| Compound | Symmetry | Method | Result |
|---|---|---|---|
| NiCu3 | Pnma | r²SCAN | free-carrier plasma energy without interband screening 5.38 eV; lowest unscreened intraband plasma energy over electric-field directions 5.23 eV; −ε1/ε2 at 633 nm 0.63; fraction of incident sunlight absorbed by an opaque specimen 31 %; T_vis of a 10 nm film 24 %; hyperbolic bandwidth 0.00 eV |
| C34H18O20Sr5 | P-1 | HSE06 | calculated smallest valence-to-conduction band separation at the same k-point 4.66 eV; calculated band gap with SOC 4.66 eV |
| Sr5Si3H | I4/mcm | r²SCAN | density of states at the Fermi level 0.46 per eV per atom |
| Ag2CuTaTe4 | P-42m | r²SCAN+rVV10 | me* (DOS) 1.7 m₀; conduction band effective density of states Nc at room temperature 5.8e+19 cm^-3; energy offset of the second conduction band from the first 0.35 eV; effective mass (holes) 0.59 m₀; valence-band density-of-states effective mass 0.74 m₀; hole effective density of states (Nv) at room temperature 1.6e+19 cm^-3 |
| In4SnSe8 | R3m | r²SCAN+rVV10 | me* (DOS) 0.080 m₀; conduction band effective density of states Nc at room temperature 5.7e+17 cm^-3; energy offset of the second conduction band from the first 0.65 eV; effective mass (holes) 1.3 m₀; valence-band density-of-states effective mass 7.6 m₀; hole effective density of states (Nv) at room temperature 5.3e+20 cm^-3 |
| ordered Cs0.75Na0.25Pb | Cmcm | r²SCAN + spin-orbit coupling | Eg (r2SCAN+SOC) 0.71 eV |
| La4N3 | R-3m | r²SCAN+rVV10 | maximum ρλ over the transport axes 34.3 ×10⁻¹⁶ Ω m²; transport spin polarisation -28 % |
| HfNiRhAl | F-43m | r²SCAN | Hf 5d PDOS per atom integrated over occupied states 3.0; occupied Hf 5d band center relative to the Fermi level -3.21 eV; Ni 3d PDOS per atom integrated over occupied states 8.8; occupied Ni 3d band center relative to the Fermi level -2.38 eV; Rh 4d PDOS per atom integrated over occupied states 8.3; occupied Rh 4d band center relative to the Fermi level -3.30 eV |